Si(CH3)2(OH)–OSi(OH)3 + H3PO4 (aqueous Si–O cleavage, low-k organosilicate cluster model), adduct-free direct pathway, 1 M etchant, 3 added explicit waters by ωB97M-V/C-PCM//B3LYP-D4 (remark: this method missed its lab check) => ΔG‡ at 25 °C (maximum rise in G from the reactants or any prior minimum) 95.6 kJ/mol, common logarithm of the transition-state theory (TST) rate per bond per second in 1 molar etchant at 25 °C -3.9
aqueous cleavage of the Sn-O bond of Sn(OH)3-OSn(OH)3 (a cluster model of SnO2) by oxalic acid, +3 explicit H₂O, c(etchant) = 1 mol/L, metal first coordinates the entering group, alternative to the most favorable path found by ωB97M-V/SMD//B3LYP-D4 (remark: this method missed its lab check; rough, as a constrained structure stands in for a saddle; the metal has fewer neighbors than in many solids, so may react far more easily than its film; the metal may hold too few waters; ωB97M-V's barriers on metals are below measured ones; forms with a further bridge, which can be much lower, were left out) => ΔG‡ at 25 °C (maximum rise in G from the reactants or any prior minimum) 54.9 kJ/mol
hydrolysis of the Si–Sn bond in the SiGeSn cluster model SiH3-SnH3 by H2O in aqueous solution, 3 additional explicit water molecules, pure water, direct pathway without an adduct by DLPNO-CCSD(T)/CBS//B3LYP-D4 plus ωB97M-V/SMD solvation (remark: this method missed its lab check) => ΔG‡ at 25 °C (maximum rise in G from the reactants or any prior minimum) 84.9 kJ/mol, log10(k_Eyring/s⁻¹) per bond at 25 °C in pure water -2.1
hydrolysis of the Si–Ge bond in the SiGe cluster model Si(OH)3-GeH3 by H2O in aqueous solution, associative mechanism, in pure water, 3 extra water molecules treated explicitly by ωB97M-V/C-PCM//B3LYP-D4 (remark: this method missed its lab check; ωB97M-V's barriers for Ge and SiGe are far above those from measured etch rates) => ΔG‡ at 25 °C (maximum rise in G from the reactants or any prior minimum) 84.5 kJ/mol, log10(k_Eyring/s⁻¹) per bond at 25 °C in pure water -2.0
hydrolysis of the Si–N bond in the silicon nitride cluster model Si(NHSiH3)2F-NHSiH3 by water in aqueous solution, associative mechanism in pure water, 3 extra explicit H2O, alternative to the lowest-energy path found by PBE0-D3(BJ)/SMD//B3LYP-D4 (remark: this method missed its lab check; ωB97M-V's Si-N barriers are far below those from measured etch rates) => ΔG‡ at 25 °C (maximum rise in G from the reactants or any prior minimum) 66.4 kJ/mol
wet chemical oxidation of the In-P bond in InP (cluster model InCl2(H2O)-PH2) by aqueous Br2, 1 M etchant, +3 explicit H2O, multi-step oxidation by ωB97M-V/C-PCM//B3LYP-D4 (remark: this method missed its lab check; rough, as its top isn't a saddle; the metal has fewer neighbors than in many solids, so may react far more easily than its film; the metal may hold too few waters; ωB97M-V's barriers on metals are below measured ones) => ΔG‡ at 25 °C (maximum rise in G from the reactants or any prior minimum) 18.5 kJ/mol, common logarithm of the transition-state theory (TST) rate per bond per second in 1 molar etchant at 25 °C 9.6
cleavage by aqueous HF of the Zr–N bond in a Zr(OH)3-NHZr(OH)3 cluster modeling the oxidized surface of zirconium nitride, 3 additional explicit H₂O, etchant at 1 mol L⁻¹, path starting with binding of the new group at the metal center by ωB97M-V/SMD//B3LYP-D4 (remark: this method missed its lab check; rough, as its top isn't a saddle; the metal has fewer neighbors than in many solids, so may react far more easily than its film; the metal may hold too few waters; ωB97M-V's barriers on metals are below measured ones; forms with a further bridge, which can be much lower, were left out) => ΔG‡ at 25 °C (maximum rise in G from the reactants or any prior minimum) 50.2 kJ/mol, common logarithm of the transition-state theory (TST) rate per bond per second in 1 molar etchant at 25 °C 4.0
cleavage of the Si–Si bond in the Si cluster model SiH2(OH)-SiH2OH by aqueous OH⁻, extra explicit waters: 3, etchant: 1 M, mechanism: associative by r2SCAN-D4/SMD//B3LYP-D4 (remark: this method missed its lab check) => ΔG‡ at 25 °C (maximum rise in G from the reactants or any prior minimum) 59.8 kJ/mol, common logarithm of the transition-state theory (TST) rate per bond per second in 1 molar etchant at 25 °C 2.3
attack of OH⁻ on Si(OH)3-OZr(OH)3 (a cluster representing zirconium silicate) that breaks the Si–O bond in water, extra explicit waters: 3, etchant: 1 M, mechanism: associative, path: alternative to the lowest found by ωB97M-V/C-PCM//B3LYP-D4 (remark: this method missed its lab check; the metal has fewer neighbors than in many solids, so may react far more easily than its film; the metal may hold too few waters; forms with a further bridge, which can be much lower, were left out) => ΔG‡ at 25 °C (maximum rise in G from the reactants or any prior minimum) 82.7 kJ/mol
aqueous cleavage of the Hf-O bond of Hf(OH)3-OAl(OH)2(H2O) (a cluster model of doped or mixed HfO2) by HF with H3O⁺, 1 M pre-complexed etchant, +3 explicit H2O, new metal-ligand bond forms first by LC-ωPBE-D3(BJ)/SMD//B3LYP-D4 (remark: this method missed its lab check; the metal has fewer neighbors than in many solids, so may react far more easily than its film; the metal may hold too few waters; ωB97M-V's barriers on metals are below measured ones; forms with a further bridge, which can be much lower, were left out) => ΔG‡ at 25 °C (maximum rise in G from the reactants or any prior minimum) 43.1 kJ/mol, decadic logarithm of the Eyring–Polanyi rate per bond in s⁻¹ at 25 °C with the pre-formed etchant complex at 1 mol dm⁻³ 5.2
the aqueous cleavage of the Si-O bond of Si(CH3)3-OSiH3 (a cluster model of a low-k organosilicate) by HF, 3 further explicit waters, etchant at 1 mol/L, associative path by LC-ωPBE-D3(BJ)/SMD//B3LYP-D4 (remark: this method missed its lab check) => ΔG‡ at 25 °C (maximum rise in G from the reactants or any prior minimum) 111.0 kJ/mol, common logarithm of the transition-state theory (TST) rate per bond per second in 1 molar etchant at 25 °C -6.7
aqueous cleavage of the Hf-O bond of Hf(OH)3-OAl(OH)2(H2O) (a cluster model of doped or mixed HfO2) by HCl, 1 M pre-complexed etchant, +3 explicit H2O, new metal-ligand bond forms first by ωB97M-V/SMD//B3LYP-D4 (remark: this method missed its lab check; the metal has fewer neighbors than in many solids, so may react far more easily than its film; the metal may hold too few waters; ωB97M-V's barriers on metals are below measured ones; forms with a further bridge, which can be much lower, were left out) => ΔG‡ at 25 °C (maximum rise in G from the reactants or any prior minimum) 56.5 kJ/mol, decadic logarithm of the Eyring–Polanyi rate per bond in s⁻¹ at 25 °C with the pre-formed etchant complex at 1 mol dm⁻³ 2.9
the aqueous cleavage of the Si-Si bond of Si(SiH3)(OH)F-SiH3 (a cluster model of silicon) by HF, 3 further explicit waters, etchant at 1 mol/L, associative path by r2SCAN-D4/SMD//B3LYP-D4 (remark: this method missed its lab check) => ΔG‡ at 25 °C (maximum rise in G from the reactants or any prior minimum) 69.7 kJ/mol, common logarithm of the transition-state theory (TST) rate per bond per second in 1 molar etchant at 25 °C 0.6
wet-etch step in which aqueous OH⁻ breaks the Ga-P bond of the GaP cluster model Ga(OH)2(H2O)-PH2, 1 further explicit water, etchant at 1 mol/L, an alternative to the lowest path found, hydrolysis by ωB97M-V/C-PCM//B3LYP-D4 (remark: this method missed its lab check; the metal has fewer neighbors than in many solids, so may react far more easily than its film; the metal may hold too few waters; with so few waters the separated reactants lie too high, so the etchant seems too reactive; ωB97M-V's barriers on metals are below measured ones) => ΔG‡ at 25 °C (maximum rise in G from the reactants or any prior minimum) 126.7 kJ/mol
the aqueous cleavage of the Si-C bond of Si(OH)2F-CH2SiH3 (a cluster model of SiC or SiCO) by OH⁻, 3 further explicit waters, etchant at 1 mol/L, associative path by LC-ωPBE-D3(BJ)/SMD//B3LYP-D4 (remark: this method missed its lab check) => ΔG‡ at 25 °C (maximum rise in G from the reactants or any prior minimum) 127.7 kJ/mol, common logarithm of the transition-state theory (TST) rate per bond per second in 1 molar etchant at 25 °C -9.6
Si(NHSiH3)2(OH)-NHSiH3 + N(CH3)4⁺/OH⁻ reaction in water (Si–N cleavage, silicon nitride cluster model), microsolvated by 3 additional H2O, c(preassociated etchant) = 1 mol/L, competing associative path, not the lowest path found by r2SCAN-D4/SMD//B3LYP-D4 (remark: this method missed its lab check; ωB97M-V's Si-N barriers are far below those from measured etch rates) => ΔG‡ at 25 °C (maximum rise in G from the reactants or any prior minimum) 57.7 kJ/mol
aqueous Si-Cl scission on post-halogen-etch Si (Si(SiH3)3-Cl cluster) with F⁻ as the attacking species, extra explicit waters: 4, etchant: 1 M, mechanism: associative by ωB97M-V/SMD//B3LYP-D4 (remark: this method missed its lab check; rough, as its top isn't a saddle) => ΔG‡ at 25 °C (maximum rise in G from the reactants or any prior minimum) 44.7 kJ/mol, common logarithm of the transition-state theory (TST) rate per bond per second in 1 molar etchant at 25 °C 5.0
the aqueous cleavage of the Si-O bond of Si(CH2SiH3)(OH)2-OSiH3 (a cluster model of a low-k film or a silane's monolayer) by HF2⁻, 3 further explicit waters, etchant at 1 mol/L, an alternative to the lowest path found, associative path by r2SCAN-D4/SMD//B3LYP-D4 (remark: this method missed its lab check) => ΔG‡ at 25 °C (maximum rise in G from the reactants or any prior minimum) 77.9 kJ/mol
aqueous cleavage of the Si-O bond of Si(CH2Cl)(OH)2-OSiH3 (a cluster model of a low-k film or a silane's monolayer) by HF with H3O⁺, 3 further explicit waters, etchant at 1 mol/L, its parts already together, a second alternative to the lowest path found, associative path by r2SCAN-D4/SMD//B3LYP-D4 (remark: this method missed its lab check; the vibrations don't confirm a saddle) => ΔG‡ at 25 °C (maximum rise in G from the reactants or any prior minimum) 75.2 kJ/mol
Si(SiH3)2F-H + HO2⁻ reaction (aqueous Si-H oxidation, cluster model of Si), 1 M etchant, +3 explicit H2O, multi-step oxidation by r2SCAN-D4/SMD//B3LYP-D4 (remark: this method missed its lab check) => ΔG‡ at 25 °C (maximum rise in G from the reactants or any prior minimum) 17.1 kJ/mol, common logarithm of the transition-state theory (TST) rate per bond per second in 1 molar etchant at 25 °C 9.8
Ge-H hydrolysis of GeH2(GeH3)-H by H2O (Ge cluster model, aqueous), 3 additional explicit water molecules, pure water, direct pathway without an adduct by PBE0-D3(BJ)/SMD//B3LYP-D4 (remark: this method missed its lab check; ωB97M-V's barriers for Ge and SiGe are far above those from measured etch rates) => ΔG‡ at 25 °C (maximum rise in G from the reactants or any prior minimum) 177.7 kJ/mol, log10(k_Eyring/s⁻¹) per bond at 25 °C in pure water -18.3
the aqueous cleavage of the Ge-H bond of GeH(GeH3)2-H (a cluster model of germanium) by OH⁻, 6 further explicit waters, etchant at 1 mol/L, an alternative to the lowest path found, direct path with no adduct by LC-ωPBE-D3(BJ)/SMD//B3LYP-D4 (remark: this method missed its lab check; ωB97M-V's barriers for Ge and SiGe are far above those from measured etch rates) => ΔG‡ at 25 °C (maximum rise in G from the reactants or any prior minimum) 132.4 kJ/mol
Zr-O bond breaking by acid hydrolysis (H3O⁺, aqueous) in the Zr(OH)3-OZr(OH)3 cluster model of ZrO2, with 3 extra water molecules treated explicitly, 1 mol L⁻¹ etchant, via hydrolysis by PBE0-D3(BJ)/SMD//B3LYP-D4 (remark: this method missed its lab check; the metal has fewer neighbors than in many solids, so may react far more easily than its film; the metal may hold too few waters; ωB97M-V's barriers on metals are below measured ones; forms with a further bridge, which can be much lower, were left out) => ΔG‡ at 25 °C (maximum rise in G from the reactants or any prior minimum) 45.8 kJ/mol, common logarithm of the transition-state theory (TST) rate per bond per second in 1 molar etchant at 25 °C 4.8
the aqueous cleavage of the Al-O bond of Al(OH)F(H2O)-OAl(OH)2(H2O) (a cluster model of Al2O3) by OH⁻, 3 further explicit waters, etchant at 1 mol/L, hydrolysis by r2SCAN-D4/SMD//B3LYP-D4 (remark: this method missed its lab check; the metal has fewer neighbors than in many solids, so may react far more easily than its film; the metal may hold too few waters; ωB97M-V's barriers on metals are below measured ones; forms with a further bridge, which can be much lower, were left out) => ΔG‡ at 25 °C (maximum rise in G from the reactants or any prior minimum) 29.2 kJ/mol, common logarithm of the transition-state theory (TST) rate per bond per second in 1 molar etchant at 25 °C 7.7